Simulation summary

1. ordered PbZr0.5Ti0.5O3 (space group #25), +0.5% equibiaxial strain in (010): GGA-PBEsol atomic volume 14 Å³ per atom
2. ordered Sn0.2Si0.3Ge0.5 (space group #44): r²SCAN directionally averaged hole effective mass (harmonic mean) 0.097 mₑ
3. ordered SrZr0.5Ti0.5O3 (space group #25): GGA-PBE atomic volume 13 Å³ per atom
4. NbMo2ReS8 (space group #44), -1.5% equibiaxial strain in (010): PBE+D3(BJ) total energy per atom referenced to zero strain 7.391 meV/atom, half-trace of the in-plane stress tensor (compression negative) -4.417 GPa